Computed values

Within PBEsol on HSE06 geometries, a native N interstitial next to Sc on the Ga site (N_i–Sc_Ga) in wurtzite gallium mononitride (charge +1, spin 1, about Cs symmetry, nucleus: Ga with 4 N at 1.95 to 1.96 Å, 3.62 Å from the atom with the most spin) (remark: the isotropic part lacks core polarization) is found to have an isotropic ⁶⁹Ga hyperfine coupling a of -5.81 MHz and an axial ⁶⁹Ga hyperfine coupling b (A∥ = a + 2b) of 0.43 MHz.

Within DFT-HSE06, Li on the Ga site next to Al on the Ga site (Li_Ga–Al_Ga) in β-gallium sesquioxide (charge -1, spin 1/2, on the Ga site with 4 O at a mean 1.84 Å and the Ga site with 6 O at a mean 2.00 Å, about C1 symmetry, nucleus: Ga with 6 O at 1.84 to 2.15 Å, 4.28 Å from the atom with the most spin) (remark: the isotropic part lacks core polarization) is found to have an isotropic ⁶⁹Ga hyperfine coupling a of -3.14 MHz and an axial ⁶⁹Ga hyperfine coupling b (A∥ = a + 2b) of 0.21 MHz.